Simulation summary

compound  space group  method  remark  E_form [eV atom⁻¹]
barium hafnium sulfide  Cmcm  r²SCAN  -  -2.05
PtPd₃Se₈  C2/m  HSE06+D3(BJ)  doubtful: it includes the strain energy of another functional's geometry  -0.36
Sc4C2SSe  P-6m2  r²SCAN+SOC  doubtful: it includes the strain energy of another functional's geometry  -1.52
Ta₅Nb₄Pd  P4/mmm  r²SCAN+SOC  -  -0.05
Fe₁₁CoB₄  Pm  GGA-PBEsol  -  -0.25
Cu5NiSn2  Pmm2  MACE-MPA-0 (machine-learned potential)  -  -0.03
Mg₄In₅Ga  P1̄  r²SCAN  -  -0.09
FrNa₂Li₃P₂  R3̄m  GGA-PBEsol  -  -0.38
CsRbK₂Lu₄P₄O₂  Amm2  SCAN+rVV10  doubtful: it includes the strain energy of another functional's geometry  -1.69
Al2TaNbO8  Cm  GGA-PBEsol  -  -2.95
Ta₈V₈Fe₅Co₃  P422  r²SCAN+rVV10  -  0.06
Sr₂CaP₂O₈  R3̄m  LDA  doubtful: it includes the strain energy of another functional's geometry  -3.20
Hf₂Zr₂V₃Fe₃W₂  R3m  BEEF-vdW  doubtful: it includes the strain energy of another functional's geometry  -0.12
Ba₂GaSe  Cmcm  vdW-DF-C09  doubtful: it includes the strain energy of another functional's geometry  -1.32
Sr₂Pt₂SiGe₅  Amm2  GGA-PBEsol  -  -0.68
Zr₂Mo₃Si₄  P2₁/c  OFR2  doubtful: it includes the strain energy of another functional's geometry  -0.69
Mg₂Zn₂Se₃Te  Cm  r²SCAN  -  -1.05
CaCu2Al2  P4/nmm  GGA-PBEsol  -  -0.26
Cs₂BaZn₂S₄  C2/m  r²SCAN  -  -1.45
tetragonal perovskite cesium strontium chloride  -  HSE  -  -2.44
Cs₂TcFCl₅  I4mm  GGA-PBEsol  -  -1.54
Cs4IrRhBr10  I4/mmm  PET-OMat-S (machine-learned potential)  -  -1.20
Y₂GaTe  Cmcm  PET-OMat-S (machine-learned potential)  -  -1.05
CaYSeS  R3m  HSE  doubtful: it includes the strain energy of another functional's geometry  -2.15
SrCaAg4Al4  Imma  PET-MAD-S 1.6 (machine-learned potential)  -  -0.25
rock-salt gadolinium monophosphide  -  PET-OMat-S (machine-learned potential)  -  -1.62
RuSnPb₇  P6̄  GGA-PBEsol  -  0.09
YZr₄N₄  I4/m  r²SCAN  -  -1.75
InBSb₂  P3m1  GGA-PBEsol  -  0.45
Ni₁₂AgSn₃  P4/mmm  MACE-MPA-0 (machine-learned potential)  -  -0.08
Nb₂WTiO₈  Cmmm  HSE  doubtful: it includes the strain energy of another functional's geometry  -2.52
RbCdInBr6  P312  r²SCAN  -  -1.38